DFT results

## bare CoSi2(111), ending in a Si-Co-Si trilayer, ordered monolayer of the amine C8H19N (R-NH2 → RNH2*, R = octyl), molecular coverage 4.1 nm⁻², 2 per periodic cell
BEEF-vdW on rev-vdW-DF2 geometries results
remark: not checked against measurements
work function of the unfunctionalized surface: 5.37 eV

## bare Cu(100), ordered monolayer of the thiol C6H5F9S (R-SH → RS* + ½ H2, R = 1H,1H,2H,2H-perfluorohexyl), 2.25 molecules per nm², 1 per cell
r2SCAN+rVV10 on rev-vdW-DF2 geometries results
remark: not checked against measurements
work function of the unfunctionalized surface: 4.65 eV

## bare Pt(111), ordered monolayer of the alcohol C12H26O (R-OH → RO* + ½ H2, R = dodecyl), 4.28 molecules per nm², 2 per cell
optB88-vdW on rev-vdW-DF2 geometries results
remark: not checked against measurements; noisy by about 0.05 eV
work function of the unfunctionalized surface: 6.00 eV

## bare Ir(111), ordered monolayer of the carboxylic acid C11H5F17O2 (R-COOH → RCOO* + ½ H2, R = 1H,1H,2H,2H-perfluorodecyl), 2.24 molecules per nm², 1 per cell
optB88-vdW on rev-vdW-DF2 geometries results
remark: not checked against measurements; noisy by about 0.05 eV
work function of the unfunctionalized surface: 5.77 eV